Simulation summary

Compound	Symmetry	Case	Functional	Remark	Result
AlAu	No. 11	Al-rich by 0.2 at.%, β = 92°	PBEsol + transition-state theory with r2SCAN vibrations	the same calculation in r2SCAN missed its lab check on diffusion in compounds; a lower path may exist	Arrhenius activation energy at 300 °C of the net-transport (not tracer) diffusivity of whole formula units (across (100)) 1.85 eV; log10 of the net-transport (not tracer) diffusivity of whole formula units in cm²/s at 100 °C (across (100)) -26.6; log10 of the net-transport (not tracer) diffusivity of whole formula units in cm²/s at 300 °C (across (100)) -17.7; log10 of the net-transport (not tracer) diffusivity of whole formula units in cm²/s at 400 °C (across (100)) -15.3
Al3Ni	Pnma	0.2 at.% excess Ni	RPBE + transition-state theory with r2SCAN vibrations	the same calculation in r2SCAN missed its lab check on diffusion in compounds; leaves out a mechanism that could be faster; a lower path may exist	E_a(D_f.u., ∥ c, 300 °C) for net transport of whole formula units, non-tracer 1.60 eV; log10 of the mass-transport (not tracer) diffusion coefficient of whole formula units in cm²/s at 100 °C along the c axis -24.2; log10 of the mass-transport (not tracer) diffusion coefficient of whole formula units in cm²/s at 300 °C along the c axis -16.6; log10 of the mass-transport (not tracer) diffusion coefficient of whole formula units in cm²/s at 400 °C along the c axis -14.5
CaSi	No. 63	off-stoichiometric, +0.2 at.% Si	r2SCAN + transition-state theory with r2SCAN vibrations	this method missed its lab check on diffusion in compounds; uses lower magnetic states in which it wasn't relaxed; a lower path may exist	activation energy for net-transport (non-tracer) diffusion of whole formula units along the a axis at 300 °C 1.52 eV; base-10 logarithm of the formula-unit diffusion coefficient for net, non-tracer transport parallel to a, in cm²/s, at 100 °C -24.2; base-10 logarithm of the formula-unit diffusion coefficient for net, non-tracer transport parallel to a, in cm²/s, at 300 °C -17.1; base-10 logarithm of the formula-unit diffusion coefficient for net, non-tracer transport parallel to a, in cm²/s, at 400 °C -15.1; a-axis Arrhenius prefactor of the formula-unit diffusivity for net mass transport, non-tracer 0.0002 cm²/s; a-axis formula-unit diffusion activation volume for net mass transport, not tracer diffusion 1.16 atomic volumes
AlRe2	No. 139	at stoichiometry	RPBE + transition-state theory with r2SCAN vibrations	the same calculation in r2SCAN missed its lab check on diffusion in compounds; a lower path may exist	E_a(D_f.u., ∥ c, 300 °C) for net transport of whole formula units, non-tracer 6.92 eV; log10 of the mass-transport (not tracer) diffusion coefficient of whole formula units in cm²/s at 100 °C along the c axis -90.8; log10 of the mass-transport (not tracer) diffusion coefficient of whole formula units in cm²/s at 300 °C along the c axis -58.1; log10 of the mass-transport (not tracer) diffusion coefficient of whole formula units in cm²/s at 400 °C along the c axis -49.1
LaAl2	No. 227	at stoichiometry	RPBE + transition-state theory with r2SCAN vibrations	the same calculation in r2SCAN missed its lab check on diffusion in compounds; a lower path may exist	Arrhenius activation energy of the mass-transport diffusion coefficient of complete formula units (not a tracer coefficient) at 300 °C 2.09 eV; log10 of the mass-transport (not tracer) diffusion coefficient of whole formula units in cm²/s at 100 °C -29.8; log10 of the mass-transport (not tracer) diffusion coefficient of whole formula units in cm²/s at 300 °C -20.0; log10 of the mass-transport (not tracer) diffusion coefficient of whole formula units in cm²/s at 400 °C -17.3
ZrSi2	No. 63	at stoichiometry	r2SCAN + transition-state theory with r2SCAN vibrations	this method missed its lab check on diffusion in compounds; a lower path may exist	E_a(D_f.u., ∥ c, 300 °C) for net transport of whole formula units, non-tracer 4.70 eV; log10 of the mass-transport (not tracer) diffusion coefficient of whole formula units in cm²/s at 100 °C along the c axis -62.3; log10 of the mass-transport (not tracer) diffusion coefficient of whole formula units in cm²/s at 300 °C along the c axis -40.1; log10 of the mass-transport (not tracer) diffusion coefficient of whole formula units in cm²/s at 400 °C along the c axis -34.0; c-axis Arrhenius prefactor of the net-transport diffusivity of formula units, non-tracer 10 cm²/s; pressure-derived activation volume V_a of the formula-unit mass-transport diffusivity (non-tracer), along [001] 1.47 atomic volumes
PdSi	No. 62	at stoichiometry	r2SCAN + transition-state theory with r2SCAN vibrations	this method missed its lab check on diffusion in compounds; a lower path may exist	E_a(D_f.u., ∥ c, 300 °C) for net transport of whole formula units, non-tracer 2.41 eV; log10 of the mass-transport (not tracer) diffusion coefficient of whole formula units in cm²/s at 100 °C along the c axis -34.1; log10 of the mass-transport (not tracer) diffusion coefficient of whole formula units in cm²/s at 300 °C along the c axis -22.7; log10 of the mass-transport (not tracer) diffusion coefficient of whole formula units in cm²/s at 400 °C along the c axis -19.6; c-axis Arrhenius prefactor of the net-transport diffusivity of formula units, non-tracer 0.03 cm²/s; pressure-derived activation volume V_a of the formula-unit mass-transport diffusivity (non-tracer), along [001] 1.03 atomic volumes
MoAl5	No. 167	at stoichiometry	RPBE + transition-state theory with r2SCAN vibrations	the same calculation in r2SCAN missed its lab check on diffusion in compounds; a lower path may exist	E_a(D_f.u., ∥ c, 300 °C) for net transport of whole formula units, non-tracer 4.99 eV; log10 of the mass-transport (not tracer) diffusion coefficient of whole formula units in cm²/s at 100 °C along the c axis -64.8; log10 of the mass-transport (not tracer) diffusion coefficient of whole formula units in cm²/s at 300 °C along the c axis -41.2; log10 of the mass-transport (not tracer) diffusion coefficient of whole formula units in cm²/s at 400 °C along the c axis -34.7